First-principles data

ThSiO4 (space group I41/amd), neutral Th vacancy, 36-atom cell / HSE06 / calculated largest energy gap near the Fermi level: 4.401 eV / calculated energy separation between the highest filled and lowest empty states: 1.477 eV / total magnetic moment per cell: 4 μB / maximum atom-resolved spin moment: 0.402 μB
SnGe2Si3N8 (space group C2, No. 5), gallium incorporated on the silicon sublattice (Ga_Si) (site 2 of 2), 1 out of 6 / r2SCAN / calculated largest energy gap near the Fermi level: 2.045 eV / calculated energy separation between the highest filled and lowest empty states: 0.346 eV